Relaxed structures from a DFT study of Ga on Si's site at the threading edge (a-type) dislocation in SiC (P63mc)

They can include metastable forms and reference structures, such as a clean host or a free molecule. Learned potentials proposed many of the starting structures, and made any amorphous part.

The defect in the dipole's cell (C240GaSi239, charge -1), relaxed in r2SCAN:
480
Lattice="13.9724 -16.1839 0.0157 16.7774 16.1839 -0.0009 0 0 10.0766" pbc="T T T"
Si 3.008 -3.271 0.006
Si 8.906 -3.332 0.009
Si 11.857 -3.199 0.008
Si 9.95 -0.524 0.008
Si 12.967 -0.444 0.007
Si 16.031 -0.38 0.014
Si 26.491 -0.404 0.014
Si 23.331 -0.289 0.024
Si 4.047 2.11 0.01
Si 7.648 2.097 0.023
Si 10.85 2.242 0.004
Si 9.009 4.912 0.001
Si 21.187 5.196 0.012
Si 19.65 7.723 0.004
Si 18.171 10.343 0.002
Si 16.808 13.046 0.001
Si 4.808 -0.773 0.077
Si 7.114 -0.804 0.112
Si 19.175 -0.258 0.088
C 22.603 2.505 1.848
C 14.842 -13.965 1.899
C 10.427 -11.252 1.889
C 13.495 -11.275 1.898
C 16.627 -11.312 1.907
C 9.001 -8.592 1.883
C 12.039 -8.606 1.892
C 15.118 -8.589 1.9
C 18.234 -8.567 1.906
C 21.332 -8.545 1.91
C 7.486 -6.008 1.877
C 10.507 -5.963 1.887
C 13.533 -5.905 1.896
C 16.621 -5.847 1.899
C 22.9 -5.764 1.907
C 19.763 -5.732 1.912
C 5.959 -3.472 1.851
C 8.91 -3.366 1.885
C 3.023 -3.263 1.888
C 11.855 -3.225 1.896
C 14.89 -3.167 1.898
C 18.025 -3.06 1.903
C 24.609 -3.079 1.909
C 21.383 -2.954 1.895
C 7.3 -0.763 1.936
C 4.678 -0.68 1.927
C 1.835 -0.493 1.876
C 10.034 -0.547 1.887
C 12.97 -0.457 1.892
C 15.979 -0.393 1.901
C 26.522 -0.413 1.903
C 29.587 -0.444 1.899
C 23.413 -0.31 1.906
C 18.968 -0.149 1.896
C 4.103 2.099 1.896
C 7.502 2.057 1.904
C 10.772 2.213 1.894
C 13.876 2.299 1.883
C 25.485 2.304 1.881
C 28.511 2.251 1.892
C 16.845 2.401 1.863
C 19.708 2.599 1.857
C 5.818 4.814 1.893
C 8.975 4.884 1.901
C 12.1 4.973 1.892
C 15.154 5.04 1.882
C 24.198 5.035 1.875
C 18.141 5.128 1.869
C 21.182 5.145 1.875
C 10.469 7.668 1.893
C 13.56 7.7 1.888
C 16.605 7.727 1.882
C 19.649 7.696 1.881
C 22.725 7.652 1.877
C 21.201 10.218 1.876
C 18.176 10.334 1.884
C 12.053 10.387 1.89
C 15.135 10.382 1.886
C 16.816 13.033 1.888
C 13.761 13.064 1.889
Si 13.205 -14.859 2.528
Si 11.917 -12.162 2.525
Si 15.016 -12.183 2.524
Si 10.498 -9.493 2.524
Si 13.565 -9.495 2.526
Si 16.671 -9.493 2.526
Si 19.789 -9.51 2.526
Si 9.002 -6.86 2.523
Si 5.948 -6.819 2.523
Si 12.032 -6.838 2.525
Si 15.097 -6.786 2.525
Si 18.217 -6.713 2.527
Si 21.328 -6.682 2.532
Si 7.456 -4.295 2.516
Si 4.45 -4.25 2.516
Si 10.425 -4.213 2.522
Si 13.416 -4.118 2.524
Si 16.516 -4.034 2.526
Si 26.134 -4.005 2.535
Si 19.725 -3.849 2.541
Si 5.979 -1.772 2.511
Si 8.73 -1.623 2.521
Si 3.191 -1.503 2.534
Si 11.573 -1.439 2.521
Si 14.564 -1.374 2.516
Si 17.682 -1.256 2.51
Si 24.891 -1.301 2.547
Si 27.994 -1.344 2.533
Si 5.707 0.978 2.472
Si 9.284 1.174 2.506
Si 2.367 1.256 2.506
Si 12.439 1.32 2.514
Si 15.475 1.393 2.515
Si 26.917 1.358 2.528
Si 18.391 1.514 2.49
Si 23.916 1.452 2.538
Si 4.208 3.915 2.501
Si 7.419 3.894 2.501
Si 10.593 4.017 2.511
Si 13.682 4.089 2.514
Si 25.644 4.071 2.522
Si 16.7 4.161 2.51
Si 22.658 4.235 2.527
Si 19.665 4.314 2.528
Si 8.929 6.721 2.516
Si 12.035 6.776 2.518
Si 15.1 6.812 2.517
Si 21.181 6.849 2.528
Si 24.233 6.765 2.522
Si 18.122 6.85 2.525
Si 19.664 9.416 2.523
Si 10.48 9.489 2.519
Si 13.585 9.485 2.518
Si 16.636 9.476 2.521
Si 18.267 12.081 2.522
Si 15.253 12.151 2.52
Si 17.059 14.806 2.517
Si 22.965 -3.937 2.55
Si 21.86 -1.25 2.661
Si 21.122 1.847 2.655
C 5.96 -1.86 4.328
C 13.26 -14.864 4.427
C 11.942 -12.169 4.421
C 15.035 -12.187 4.424
C 10.508 -9.501 4.415
C 13.574 -9.501 4.421
C 16.677 -9.496 4.428
C 19.791 -9.525 4.435
C 9.005 -6.87 4.407
C 12.031 -6.85 4.416
C 5.949 -6.822 4.403
C 15.092 -6.796 4.426
C 18.218 -6.721 4.435
C 21.329 -6.699 4.439
C 4.445 -4.276 4.388
C 7.458 -4.323 4.392
C 10.421 -4.24 4.406
C 13.394 -4.135 4.42
C 16.493 -4.051 4.43
C 26.162 -4.017 4.436
C 19.736 -3.846 4.445
C 8.758 -1.7 4.402
C 3.235 -1.524 4.409
C 11.53 -1.467 4.416
C 14.507 -1.402 4.414
C 28.059 -1.357 4.427
C 17.605 -1.334 4.404
C 21.982 -1.309 4.403
C 24.977 -1.308 4.43
C 5.651 1.058 4.416
C 9.254 1.174 4.423
C 2.407 1.26 4.417
C 12.373 1.307 4.419
C 26.982 1.348 4.421
C 15.384 1.385 4.418
C 23.999 1.422 4.414
C 18.221 1.496 4.354
C 21.193 1.57 4.352
C 4.211 3.923 4.411
C 7.409 3.866 4.415
C 10.576 4.005 4.416
C 13.657 4.076 4.414
C 25.665 4.062 4.415
C 16.674 4.16 4.407
C 22.668 4.213 4.403
C 19.655 4.373 4.363
C 8.923 6.704 4.42
C 12.031 6.762 4.417
C 15.092 6.806 4.412
C 24.239 6.761 4.406
C 18.107 6.86 4.407
C 21.188 6.856 4.404
C 19.663 9.41 4.4
C 10.491 9.466 4.423
C 13.594 9.477 4.416
C 16.641 9.476 4.408
C 15.281 12.143 4.411
C 18.286 12.073 4.402
C 17.115 14.792 4.412
C 22.987 -3.989 4.458
Si 14.874 -13.972 5.047
Si 10.437 -11.263 5.044
Si 13.508 -11.283 5.044
Si 16.633 -11.316 5.04
Si 9 -8.604 5.043
Si 12.04 -8.616 5.044
Si 15.117 -8.596 5.044
Si 18.236 -8.575 5.045
Si 21.332 -8.555 5.048
Si 7.482 -6.027 5.043
Si 10.5 -5.981 5.044
Si 13.522 -5.916 5.044
Si 16.611 -5.855 5.046
Si 19.766 -5.739 5.045
Si 5.955 -3.519 5.046
Si 8.9 -3.422 5.049
Si 3.047 -3.279 5.035
Si 11.827 -3.242 5.043
Si 14.859 -3.178 5.043
Si 18.008 -3.081 5.05
Si 4.792 -0.698 5.002
Si 12.902 -0.469 5.047
Si 15.881 -0.374 5.043
Si 26.593 -0.422 5.046
Si 23.482 -0.337 5.024
Si 7.493 2.014 5.039
Si 4.103 2.111 5.022
Si 10.745 2.206 5.039
Si 28.549 2.24 5.047
Si 13.828 2.288 5.043
Si 25.523 2.287 5.047
Si 16.798 2.403 5.045
Si 22.589 2.438 5.016
Si 5.817 4.803 5.031
Si 8.968 4.862 5.028
Si 12.092 4.961 5.034
Si 15.145 5.03 5.036
Si 24.194 5.019 5.041
Si 18.151 5.115 5.033
Si 21.169 5.119 5.025
Si 22.722 7.642 5.041
Si 10.474 7.652 5.035
Si 13.563 7.691 5.037
Si 16.606 7.723 5.039
Si 19.649 7.684 5.037
Si 21.198 10.202 5.04
Si 18.186 10.325 5.037
Si 12.068 10.378 5.037
Si 15.149 10.376 5.038
Si 16.849 13.024 5.037
Si 13.796 13.059 5.035
Si 22.916 -5.788 5.055
Si 24.641 -3.082 5.05
Si 21.445 -2.946 5.065
Si 7.273 -1.024 5.099
Si 9.964 -0.563 5.063
Si 1.912 -0.502 5.057
Si 29.652 -0.453 5.054
Si 18.664 -0.061 5.102
Ga 19.722 2.549 5.07
C 14.863 -13.967 6.942
C 13.503 -11.271 6.934
C 16.626 -11.308 6.936
C 10.438 -11.247 6.93
C 9.007 -8.577 6.923
C 12.041 -8.597 6.931
C 15.116 -8.588 6.937
C 18.235 -8.579 6.944
C 21.333 -8.554 6.948
C 7.487 -5.997 6.917
C 10.498 -5.946 6.925
C 13.525 -5.897 6.934
C 16.617 -5.851 6.943
C 19.755 -5.748 6.947
C 5.955 -3.498 6.908
C 3.041 -3.277 6.905
C 8.874 -3.35 6.915
C 11.819 -3.218 6.927
C 14.866 -3.164 6.934
C 18.009 -3.076 6.945
C 24.598 -3.067 6.949
C 5.133 -0.783 6.876
C 6.773 -0.808 6.889
C 2.034 -0.507 6.939
C 9.807 -0.549 6.941
C 12.871 -0.464 6.933
C 15.91 -0.405 6.926
C 26.597 -0.418 6.938
C 29.676 -0.449 6.942
C 18.94 -0.306 6.895
C 23.548 -0.337 6.912
C 4.104 2.114 6.926
C 7.582 2.089 6.937
C 10.791 2.229 6.935
C 28.54 2.248 6.937
C 13.867 2.297 6.933
C 25.518 2.302 6.933
C 16.857 2.375 6.93
C 22.624 2.547 6.889
C 5.828 4.794 6.932
C 8.992 4.898 6.924
C 12.106 4.984 6.927
C 15.159 5.038 6.923
C 18.154 5.122 6.917
C 24.207 5.057 6.919
C 21.179 5.171 6.901
C 10.469 7.677 6.931
C 13.564 7.707 6.927
C 16.609 7.733 6.921
C 19.646 7.713 6.914
C 22.726 7.673 6.916
C 21.197 10.225 6.914
C 18.181 10.341 6.917
C 12.053 10.396 6.932
C 15.143 10.389 6.925
C 16.846 13.035 6.92
C 13.777 13.068 6.925
C 22.883 -5.749 6.956
C 21.318 -2.889 6.965
C 19.732 2.574 7.026
Si 4.58 -2.492 7.546
Si 22.32 0.848 7.534
Si 16.518 -13.111 7.569
Si 13.352 -13.049 7.568
Si 11.987 -10.37 7.564
Si 15.08 -10.39 7.565
Si 18.227 -10.432 7.567
Si 8.961 -10.315 7.563
Si 7.489 -7.713 7.563
Si 10.522 -7.703 7.564
Si 13.568 -7.69 7.564
Si 16.662 -7.671 7.566
Si 19.778 -7.613 7.567
Si 5.957 -5.183 7.564
Si 8.965 -5.096 7.568
Si 11.971 -5.004 7.563
Si 15.028 -4.964 7.564
Si 18.139 -4.888 7.566
Si 24.487 -4.865 7.569
Si 21.316 -4.779 7.572
Si 7.344 -2.547 7.57
Si 10.25 -2.33 7.564
Si 13.262 -2.254 7.561
Si 16.338 -2.195 7.561
Si 26.25 -2.19 7.567
Si 19.521 -2.07 7.554
Si 23.072 -2.078 7.568
Si 3.755 0.34 7.566
Si 8.09 0.337 7.586
Si 0.557 0.446 7.56
Si 11.235 0.453 7.569
Si 14.294 0.519 7.568
Si 25.147 0.536 7.564
Si 28.202 0.479 7.57
Si 17.287 0.619 7.579
Si 20.109 0.9 7.583
Si 5.837 2.926 7.569
Si 9.124 3.091 7.558
Si 12.276 3.194 7.562
Si 27.067 3.172 7.567
Si 15.316 3.263 7.562
Si 24.12 3.322 7.552
Si 18.248 3.394 7.583
Si 21.19 3.476 7.568
Si 7.387 5.772 7.554
Si 10.52 5.86 7.555
Si 13.613 5.92 7.557
Si 16.641 5.978 7.556
Si 19.658 5.991 7.558
Si 22.71 5.954 7.557
Si 21.188 8.51 7.559
Si 8.905 8.591 7.558
Si 12.019 8.597 7.556
Si 15.095 8.617 7.558
Si 18.141 8.594 7.557
Si 19.728 11.16 7.557
Si 13.631 11.289 7.556
Si 16.702 11.265 7.556
Si 18.422 13.903 7.556
Si 15.377 13.962 7.554
C 8.954 -10.306 9.445
C 7.494 -7.694 9.443
C 5.962 -5.15 9.435
C 8.983 -5.077 9.45
C 4.523 -2.477 9.43
C 7.402 -2.504 9.435
C 3.566 0.368 9.435
C 8.287 0.376 9.442
C 17.446 0.618 9.447
C 22.041 0.86 9.435
C 15.355 3.281 9.442
C 24.098 3.33 9.426
C 18.28 3.406 9.448
C 21.206 3.535 9.435
C 16.647 5.989 9.44
C 19.661 6.016 9.438
C 22.72 5.98 9.434
C 21.194 8.526 9.441
C 15.091 8.626 9.45
C 18.137 8.606 9.445
C 19.714 11.168 9.446
C 18.373 13.915 9.447
C 15.33 13.97 9.45
C 14.432 -15.725 9.46
C 16.49 -13.101 9.472
C 13.317 -13.038 9.463
C 11.976 -10.359 9.457
C 15.071 -10.382 9.466
C 18.227 -10.433 9.473
C 10.525 -7.693 9.452
C 13.57 -7.678 9.461
C 16.666 -7.665 9.468
C 19.776 -7.605 9.474
C 22.876 -7.589 9.476
C 11.987 -4.986 9.458
C 15.045 -4.95 9.462
C 18.151 -4.877 9.469
C 24.473 -4.859 9.471
C 21.314 -4.783 9.477
C 10.301 -2.305 9.454
C 13.313 -2.238 9.459
C 16.39 -2.18 9.464
C 26.204 -2.185 9.469
C 19.58 -2.062 9.479
C 23.021 -2.085 9.475
C 11.344 0.475 9.45
C 14.39 0.534 9.456
C 25.026 0.55 9.463
C 28.122 0.489 9.463
C 20.415 0.883 9.461
C 5.841 2.885 9.466
C 9.155 3.108 9.466
C 12.315 3.211 9.457
C 27.034 3.186 9.453
C 7.387 5.773 9.461
C 10.529 5.871 9.459
C 13.623 5.933 9.451
C 12.015 8.606 9.455
C 13.613 11.297 9.452
C 16.685 11.276 9.45
Si 14.811 -13.962 10.086
Si 13.481 -11.264 10.084
Si 16.61 -11.303 10.087
Si 10.416 -11.238 10.082
Si 8.998 -8.572 10.081
Si 12.035 -8.589 10.082
Si 15.113 -8.579 10.083
Si 18.234 -8.572 10.085
Si 21.333 -8.544 10.088
Si 7.486 -5.976 10.082
Si 10.506 -5.939 10.082
Si 13.536 -5.885 10.082
Si 16.628 -5.836 10.082
Si 19.756 -5.744 10.088
Si 22.882 -5.74 10.086
Si 5.955 -3.435 10.065
Si 14.905 -3.143 10.082
Si 24.567 -3.05 10.088
Si 18.047 -3.047 10.082
Si 21.318 -2.913 10.074
Si 1.902 -0.497 10.069
Si 29.59 -0.44 10.089
Si 13.934 2.312 10.076
Si 25.456 2.315 10.079
Si 28.485 2.256 10.084
Si 16.926 2.388 10.074
Si 22.568 2.538 10.068
Si 19.813 2.573 10.072
Si 5.828 4.794 10.071
Si 12.129 4.997 10.076
Si 15.183 5.049 10.074
Si 18.176 5.129 10.08
Si 24.185 5.054 10.074
Si 10.475 7.687 10.074
Si 13.568 7.715 10.075
Si 16.615 7.734 10.076
Si 22.728 7.681 10.079
Si 21.201 10.243 10.079
Si 12.042 10.407 10.073
Si 15.131 10.396 10.076
Si 13.74 13.08 10.075

The defect in the dipole's cell (C240GaSi239, charge -1), relaxed in r2SCAN:
480
Lattice="13.9724 -16.1839 0.0157 16.7774 16.1839 -0.0009 0 0 10.0766" pbc="T T T"
Si 3.008 -3.271 0.006
Si 8.905 -3.335 0.008
Si 11.855 -3.201 0.007
Si 9.949 -0.528 0.007
Si 16.023 -0.383 0.007
Si 26.494 -0.406 0.013
Si 23.333 -0.294 0.02
Si 4.047 2.111 0.008
Si 7.647 2.096 0.022
Si 10.849 2.24 0.003
Si 21.182 5.195 0.007
Si 13.577 7.721 0.015
Si 16.607 7.74 0.016
Si 15.132 10.386 0.016
Si 4.81 -0.772 0.076
Si 7.117 -0.806 0.112
Si 19.165 -0.249 0.071
C 19.712 2.602 1.842
C 14.841 -13.963 1.899
C 10.425 -11.252 1.889
C 13.494 -11.274 1.897
C 16.626 -11.309 1.907
C 8.999 -8.595 1.883
C 12.038 -8.607 1.892
C 15.117 -8.587 1.899
C 18.233 -8.563 1.906
C 21.329 -8.542 1.909
C 7.485 -6.012 1.877
C 10.506 -5.967 1.887
C 13.533 -5.906 1.895
C 16.621 -5.842 1.898
C 22.9 -5.762 1.907
C 19.763 -5.726 1.911
C 5.96 -3.472 1.85
C 8.912 -3.373 1.884
C 3.025 -3.262 1.888
C 11.856 -3.228 1.896
C 14.89 -3.166 1.897
C 18.026 -3.051 1.902
C 24.613 -3.08 1.909
C 21.386 -2.948 1.894
C 7.308 -0.768 1.934
C 4.682 -0.677 1.927
C 10.037 -0.552 1.886
C 1.838 -0.489 1.875
C 12.972 -0.46 1.89
C 15.98 -0.393 1.894
C 26.525 -0.411 1.902
C 29.589 -0.441 1.898
C 23.422 -0.313 1.903
C 18.964 -0.125 1.89
C 4.1 2.102 1.896
C 7.497 2.054 1.903
C 10.771 2.207 1.894
C 13.878 2.297 1.883
C 25.483 2.304 1.883
C 28.509 2.252 1.892
C 16.849 2.403 1.864
C 22.59 2.487 1.856
C 5.816 4.816 1.893
C 8.973 4.882 1.9
C 12.098 4.967 1.889
C 15.154 5.04 1.882
C 24.194 5.028 1.876
C 18.148 5.118 1.87
C 21.18 5.136 1.88
C 22.726 7.648 1.878
C 10.464 7.667 1.891
C 13.549 7.691 1.907
C 16.617 7.718 1.901
C 19.654 7.694 1.876
C 21.201 10.217 1.875
C 18.177 10.333 1.884
C 12.057 10.385 1.89
C 15.137 10.393 1.906
C 16.821 13.038 1.885
C 13.762 13.068 1.886
Si 13.205 -14.86 2.527
Si 11.917 -12.162 2.525
Si 15.016 -12.183 2.523
Si 10.499 -9.493 2.524
Si 13.565 -9.494 2.525
Si 16.671 -9.491 2.525
Si 19.789 -9.508 2.526
Si 9.001 -6.861 2.523
Si 5.946 -6.82 2.522
Si 12.032 -6.84 2.524
Si 15.098 -6.784 2.524
Si 18.218 -6.71 2.527
Si 21.33 -6.681 2.532
Si 7.455 -4.297 2.515
Si 4.449 -4.25 2.516
Si 10.425 -4.217 2.521
Si 13.416 -4.12 2.523
Si 16.516 -4.03 2.523
Si 26.142 -4.011 2.536
Si 22.973 -3.942 2.549
Si 19.727 -3.846 2.54
Si 5.982 -1.771 2.511
Si 8.734 -1.63 2.52
Si 3.193 -1.502 2.534
Si 11.574 -1.442 2.52
Si 14.562 -1.375 2.512
Si 24.904 -1.306 2.545
Si 27.999 -1.346 2.533
Si 17.68 -1.249 2.5
Si 5.698 0.985 2.472
Si 9.28 1.168 2.505
Si 2.365 1.257 2.505
Si 12.438 1.318 2.512
Si 15.473 1.392 2.507
Si 23.921 1.445 2.535
Si 26.918 1.357 2.528
Si 18.394 1.536 2.48
Si 4.206 3.917 2.501
Si 7.418 3.894 2.5
Si 10.591 4.014 2.51
Si 13.681 4.092 2.514
Si 25.645 4.071 2.523
Si 16.694 4.168 2.509
Si 22.657 4.231 2.529
Si 19.666 4.306 2.525
Si 8.928 6.721 2.516
Si 12.029 6.771 2.522
Si 15.098 6.816 2.528
Si 18.129 6.848 2.524
Si 24.232 6.763 2.522
Si 21.18 6.85 2.523
Si 19.662 9.416 2.522
Si 10.486 9.487 2.52
Si 13.59 9.483 2.53
Si 16.636 9.475 2.531
Si 18.266 12.08 2.522
Si 15.258 12.157 2.524
Si 17.062 14.806 2.516
Si 21.103 1.826 2.648
Si 21.887 -1.259 2.66
C 5.961 -1.86 4.327
C 13.257 -14.861 4.425
C 11.941 -12.167 4.42
C 15.034 -12.184 4.423
C 10.508 -9.501 4.415
C 13.574 -9.499 4.421
C 16.675 -9.493 4.427
C 19.787 -9.523 4.434
C 9.005 -6.871 4.406
C 12.031 -6.851 4.416
C 5.945 -6.83 4.402
C 15.093 -6.791 4.425
C 18.217 -6.716 4.434
C 21.327 -6.694 4.439
C 4.445 -4.277 4.388
C 7.457 -4.327 4.392
C 10.422 -4.242 4.405
C 13.394 -4.135 4.418
C 16.497 -4.041 4.429
C 26.165 -4.017 4.437
C 19.735 -3.834 4.444
C 8.759 -1.707 4.401
C 3.237 -1.522 4.408
C 11.53 -1.47 4.414
C 14.506 -1.404 4.41
C 17.603 -1.304 4.396
C 21.972 -1.286 4.406
C 24.981 -1.307 4.429
C 28.06 -1.35 4.425
C 5.647 1.061 4.416
C 9.254 1.167 4.422
C 2.405 1.263 4.415
C 12.383 1.304 4.418
C 15.41 1.379 4.412
C 23.974 1.422 4.413
C 26.972 1.351 4.42
C 18.312 1.573 4.393
C 21.127 1.68 4.385
C 4.209 3.925 4.41
C 7.405 3.864 4.414
C 10.572 3.997 4.414
C 13.659 4.073 4.415
C 25.663 4.061 4.416
C 16.675 4.16 4.408
C 22.676 4.219 4.404
C 19.656 4.282 4.401
C 8.915 6.702 4.418
C 12.016 6.75 4.409
C 15.094 6.803 4.418
C 18.131 6.837 4.395
C 21.182 6.839 4.399
C 24.241 6.761 4.407
C 19.664 9.406 4.4
C 10.49 9.467 4.424
C 13.597 9.474 4.424
C 16.646 9.47 4.414
C 18.288 12.073 4.402
C 15.286 12.158 4.403
C 17.119 14.798 4.411
C 22.985 -3.98 4.457
Si 14.872 -13.97 5.046
Si 10.439 -11.262 5.045
Si 13.508 -11.282 5.043
Si 16.632 -11.314 5.04
Si 9.001 -8.602 5.044
Si 12.041 -8.616 5.044
Si 15.118 -8.594 5.043
Si 18.235 -8.574 5.045
Si 21.33 -8.556 5.048
Si 7.479 -6.031 5.042
Si 10.5 -5.982 5.044
Si 13.522 -5.917 5.043
Si 16.614 -5.851 5.045
Si 19.767 -5.737 5.045
Si 5.954 -3.52 5.046
Si 8.9 -3.427 5.049
Si 3.046 -3.28 5.036
Si 11.826 -3.244 5.042
Si 14.857 -3.179 5.042
Si 18.009 -3.069 5.048
Si 4.793 -0.698 5.002
Si 12.898 -0.469 5.047
Si 15.87 -0.377 5.045
Si 26.598 -0.421 5.048
Si 23.492 -0.345 5.028
Si 7.488 2.012 5.039
Si 4.101 2.114 5.022
Si 10.744 2.203 5.039
Si 28.547 2.241 5.047
Si 13.834 2.29 5.042
Si 25.516 2.288 5.048
Si 22.597 2.462 5.031
Si 19.731 2.551 5.037
Si 5.815 4.803 5.03
Si 8.964 4.86 5.027
Si 12.085 4.958 5.037
Si 15.14 5.038 5.043
Si 24.202 5.025 5.044
Si 18.146 5.112 5.045
Si 21.177 5.116 5.032
Si 10.469 7.649 5.038
Si 22.72 7.636 5.041
Si 13.549 7.682 5.048
Si 16.621 7.711 5.049
Si 19.65 7.683 5.041
Si 21.195 10.201 5.041
Si 18.182 10.323 5.042
Si 12.076 10.374 5.044
Si 15.155 10.388 5.049
Si 16.851 13.028 5.039
Si 13.803 13.061 5.039
Si 22.919 -5.787 5.056
Si 24.649 -3.086 5.052
Si 21.446 -2.939 5.064
Si 7.276 -1.029 5.099
Si 9.962 -0.567 5.063
Si 1.914 -0.501 5.056
Si 29.655 -0.451 5.053
Si 18.675 -0.058 5.105
Si 16.795 2.415 5.05
C 14.863 -13.964 6.941
C 13.502 -11.269 6.934
C 16.625 -11.306 6.935
C 10.438 -11.246 6.931
C 9.009 -8.578 6.924
C 12.041 -8.597 6.93
C 15.116 -8.586 6.936
C 18.231 -8.576 6.944
C 21.323 -8.552 6.947
C 7.487 -5.998 6.917
C 10.498 -5.948 6.925
C 13.524 -5.898 6.933
C 16.616 -5.847 6.942
C 19.753 -5.744 6.946
C 5.957 -3.497 6.907
C 8.874 -3.354 6.914
C 3.044 -3.276 6.905
C 11.819 -3.221 6.926
C 14.865 -3.165 6.932
C 18.009 -3.069 6.943
C 24.598 -3.066 6.95
C 5.135 -0.783 6.875
C 6.775 -0.809 6.888
C 9.806 -0.556 6.94
C 2.041 -0.5 6.939
C 12.87 -0.468 6.932
C 15.908 -0.409 6.925
C 26.596 -0.408 6.938
C 29.678 -0.442 6.941
C 18.945 -0.307 6.889
C 23.554 -0.338 6.913
C 4.104 2.116 6.926
C 7.58 2.086 6.936
C 10.787 2.217 6.935
C 13.872 2.292 6.932
C 25.515 2.306 6.933
C 28.538 2.252 6.936
C 16.859 2.371 6.929
C 22.629 2.547 6.896
C 19.74 2.577 6.9
C 5.825 4.795 6.932
C 8.986 4.894 6.923
C 12.095 4.961 6.929
C 15.159 5.036 6.928
C 18.165 5.106 6.919
C 24.208 5.058 6.922
C 21.184 5.173 6.9
C 13.472 7.649 6.895
C 10.445 7.676 6.933
C 16.695 7.683 6.888
C 19.667 7.713 6.914
C 22.732 7.672 6.916
C 21.2 10.226 6.914
C 18.183 10.342 6.92
C 12.056 10.394 6.935
C 15.152 10.494 6.892
C 13.769 13.091 6.926
C 16.86 13.055 6.922
C 22.881 -5.746 6.956
C 21.317 -2.884 6.965
Si 4.58 -2.492 7.546
Si 22.331 0.844 7.536
Si 20.12 0.901 7.545
Si 21.194 3.48 7.548
Si 18.142 8.586 7.55
Si 13.645 11.3 7.549
Si 16.695 11.277 7.549
Si 16.517 -13.11 7.568
Si 13.352 -13.048 7.567
Si 11.988 -10.369 7.564
Si 15.08 -10.389 7.564
Si 18.226 -10.431 7.566
Si 8.963 -10.313 7.565
Si 7.492 -7.713 7.563
Si 10.523 -7.703 7.564
Si 13.567 -7.69 7.564
Si 16.661 -7.67 7.564
Si 19.774 -7.613 7.566
Si 22.87 -7.595 7.572
Si 5.957 -5.181 7.564
Si 8.964 -5.098 7.567
Si 11.97 -5.005 7.562
Si 15.027 -4.964 7.562
Si 18.139 -4.887 7.563
Si 24.496 -4.871 7.569
Si 21.319 -4.78 7.571
Si 7.345 -2.548 7.569
Si 10.248 -2.334 7.564
Si 13.259 -2.256 7.561
Si 16.335 -2.198 7.561
Si 26.251 -2.182 7.568
Si 19.526 -2.075 7.554
Si 23.078 -2.082 7.569
Si 3.756 0.342 7.565
Si 8.089 0.335 7.586
Si 0.559 0.447 7.559
Si 11.23 0.448 7.569
Si 14.288 0.519 7.568
Si 25.152 0.539 7.566
Si 28.205 0.481 7.57
Si 17.278 0.617 7.577
Si 5.835 2.926 7.568
Si 9.121 3.089 7.557
Si 12.269 3.187 7.56
Si 27.068 3.173 7.567
Si 15.311 3.271 7.565
Si 24.125 3.326 7.56
Si 18.254 3.39 7.559
Si 7.385 5.772 7.553
Si 10.516 5.858 7.553
Si 13.594 5.923 7.551
Si 16.649 5.985 7.552
Si 19.658 5.997 7.556
Si 22.714 5.959 7.56
Si 21.195 8.513 7.559
Si 12.016 8.581 7.55
Ga 15.086 8.62 7.565
Si 19.723 11.16 7.557
Si 18.426 13.909 7.555
Si 15.38 13.965 7.552
C 8.952 -10.307 9.447
C 7.494 -7.696 9.443
C 5.963 -5.15 9.435
C 8.982 -5.08 9.449
C 4.525 -2.476 9.43
C 7.403 -2.506 9.434
C 3.569 0.371 9.435
C 8.289 0.374 9.441
C 11.344 0.47 9.449
C 17.443 0.613 9.443
C 20.405 0.896 9.429
C 22.037 0.857 9.429
C 15.358 3.278 9.445
C 24.093 3.328 9.433
C 18.291 3.395 9.424
C 21.198 3.531 9.415
C 16.651 5.987 9.443
C 19.662 6.015 9.437
C 22.718 5.977 9.438
C 21.196 8.526 9.441
C 18.136 8.603 9.444
C 19.715 11.169 9.447
C 18.376 13.918 9.446
C 15.332 13.972 9.449
C 14.434 -15.723 9.459
C 16.489 -13.099 9.471
C 13.316 -13.037 9.462
C 11.975 -10.36 9.457
C 15.07 -10.38 9.466
C 18.226 -10.431 9.473
C 10.524 -7.695 9.452
C 13.569 -7.679 9.46
C 16.665 -7.662 9.467
C 19.774 -7.601 9.474
C 22.873 -7.587 9.476
C 11.986 -4.989 9.457
C 15.044 -4.95 9.461
C 18.151 -4.872 9.467
C 24.474 -4.859 9.472
C 21.314 -4.779 9.477
C 10.301 -2.309 9.453
C 13.312 -2.24 9.457
C 16.387 -2.181 9.462
C 26.204 -2.182 9.469
C 19.578 -2.054 9.479
C 23.023 -2.085 9.475
C 14.389 0.531 9.455
C 28.122 0.491 9.463
C 25.024 0.551 9.464
C 5.84 2.886 9.466
C 9.155 3.106 9.465
C 12.315 3.205 9.456
C 27.031 3.185 9.453
C 7.386 5.774 9.46
C 10.527 5.869 9.458
C 13.622 5.931 9.452
C 12.016 8.603 9.455
C 13.617 11.298 9.452
C 16.685 11.278 9.45
C 15.09 8.625 9.562
Si 14.811 -13.962 10.085
Si 13.481 -11.265 10.084
Si 16.61 -11.302 10.086
Si 10.415 -11.239 10.082
Si 8.997 -8.572 10.081
Si 12.035 -8.59 10.082
Si 15.112 -8.578 10.082
Si 18.234 -8.57 10.084
Si 21.334 -8.542 10.087
Si 7.484 -5.977 10.081
Si 10.505 -5.941 10.082
Si 13.535 -5.886 10.081
Si 16.627 -5.835 10.08
Si 19.757 -5.741 10.087
Si 22.887 -5.741 10.084
Si 5.955 -3.435 10.065
Si 14.902 -3.145 10.08
Si 24.574 -3.055 10.087
Si 18.045 -3.046 10.079
Si 21.323 -2.912 10.073
Si 1.904 -0.497 10.068
Si 12.963 -0.447 10.082
Si 29.592 -0.442 10.087
Si 13.932 2.312 10.075
Si 25.456 2.313 10.08
Si 28.485 2.254 10.084
Si 16.925 2.388 10.066
Si 22.562 2.533 10.063
Si 19.811 2.574 10.058
Si 5.829 4.796 10.07
Si 9.01 4.913 10.077
Si 12.131 4.998 10.074
Si 15.181 5.057 10.071
Si 18.175 5.129 10.071
Si 24.184 5.054 10.077
Si 10.479 7.689 10.072
Si 19.646 7.728 10.076
Si 22.726 7.683 10.079
Si 21.199 10.245 10.079
Si 18.166 10.342 10.075
Si 12.052 10.402 10.07
Si 16.81 13.042 10.075
Si 13.745 13.075 10.072
